Crystal	System	Method	Remark	log10 k (k in s⁻¹, reaction from the adsorbed state, 25 °C)	log10 k (k in s⁻¹, reaction from the adsorbed state, 250 °C)
Si-CH3-terminated α-cristobalite SiO2(101) at 4.9 groups nm⁻²	etch step (*O)3Si(CH3) + HF(g) + H2O(g) → (*O)3SiF + CH4(g) + H2O(g) (HF replacing CH3, with H2O as the proton's relay), 1.63 nm² cell	transition-state theory on RPBE//r²SCAN+rVV10	r2SCAN+rVV10 missed its lab check on barriers	-28.5	-11.6